DFT results

rhombohedral NdAlO3 by hybrid DFT (HSE06) (remark: 4f levels left out) -> calculated minimum direct band gap 5.78 eV